Compound	System	Method	Remark	ΔBE(Hf 4f7/2) vs. the substrate peak [eV]
hydroxylated monoclinic HfO$_2$($\bar{1}$11) surface (2.3 terminal OH/nm², 2.3 bridging OH/nm²)	surface Hf atom (bonded to 6 O, and to N of the adsorbate; 1.8 Å below the adsorbate-free surface's top heavy atom) beside the adsorbed product of the step O-H* + O-Sn(NMe2)3* → (O)2Sn(NMe2)2* + HNMe2 (earlier: Sn(NMe2)4 binds at O-H and loses NMe2 as HNMe2), adsorbed at an areal density of 0.76/nm²	HSE06 ΔSCF on r2SCAN+rVV10 geometries	its lab check passed, but had no case like this; the product may have lower forms; less sure for a transition metal in a compound	0.09